Calculated properties

formula & system & functional & remark & result \\
\hline
NMe3 adsorbed on bare Mo(110) & adsorbed without dissociation, 0.89/nm² & r2SCAN+rVV10 & - & shortest bond from adsorbate N to surface Mo 2.40 Å; largest change in C-N bond length on adsorption 0.030 Å \\
NH$_{3}$ on Mo/N-terminated β-Mo$_{2}$N(001) & - & rev-vdW-DF2 & the program warned about an electronic state & shortest bond from adsorbate N to surface Mo 2.27 Å; longest N-H bond length within the adsorbate 1.03 Å \\